Q: What does r²SCAN with HSE06 band edges give for interstitial Se (Se_i) in Be3Se4Zn (space group P-43m) (in the growth environment that most promotes this defect) (remark: further charges may be stable)?
A: The E_f(q = +2, EF = E_VBM) is 2.16 eV, the E_f(q = +1, EF = E_VBM) is 2.74 eV, the E_f(q = 0, EF = E_VBM) is 3.21 eV and the E_f(q = -2, EF = E_VBM) is 9.42 eV.

Q: What does r²SCAN+rVV10 give for the (11-1) surface of ordered Cd0.5Zn0.5Te (space group Cm) (outermost layer CdZnTe2, subsurface CdZnTe2, from the bulk band edges)?
A: The ionization potential (IP) is 5.45 eV.

Q: What does r2SCAN give for the (111) surface of antifluorite Li2Se (outermost layer Li, subsurface Se)?
A: The directionally averaged tensile surface stress is 0.4 N/m.

Q: What does r2SCAN give for a neutral Al vacancy defect (VAl) in Al5Mn3 (space group I4/mmm) (Al-rich growth, Wyckoff site 2b at x = 0, y = 0, z = 0.5)?
A: The ΔEf without atomic relaxation is 1.36 eV and the change in net magnetic moment is 1.2 Bohr magnetons.

Task: estimate the r2SCAN result for a dilute As solute in Ge3Mo5 (space group I4/mcm) (remark: it replaces Ge).
Answer: enthalpy of solution at saturation 0.65 eV and solute relaxation volume -0.2 Å³ per solute atom

Q: What does r2SCAN give for the (100) surface of ordered Sc0.5Al0.5N (space group Pmc2_1) (outermost layer AlN, subsurface ScN, from the bulk band edges)?
A: The ionization potential (IP) is 6.19 eV.

Q: What does r2SCAN give for the (103) surface of CuTi2 (space group I4/mmm) (outermost layer CuTi2, subsurface CuTi2)?
A: The specific surface energy is 2.09 J m-2.

Q: What does r²SCAN+rVV10 with HSE06 band edges give for a Tl vacancy defect (VTl) in LiSTl (space group P4/nmm)?
A: The acceptor level (0/−1) above Ev is 0.01 eV and the acceptor level (0/−1) below Ec is 1.50 eV.

Task: estimate the CCSD(T) embedded in RPA+ result for interstitial Na diffusion in In2O3 (bixbyite, q = +1) (remark: this method missed its lab check).
Answer: Em (3D) 1.19 eV

Task: estimate the HSE06 result for the (13-3) surface of Cu2SiSe3 (space group Cc) (ending in Cu2SiSe3 over Cu2SiSe3, from the bulk band edges).
Answer: CBM depth below vacuum 4.45 eV

Q: What does r2SCAN give for the (010) surface of MgMn2Se3 (space group Immm) (outermost layer MgMn2Se3, subsurface MgMn2Se3)?
A: The specific surface energy is 0.39 J m-2.

Task: estimate the HSE06 result for the (110) surface of Rb2S3 (space group Cmc2_1) (outermost layer Rb, subsurface S and S, from the bulk band edges).
Answer: CBM depth below vacuum 1.82 eV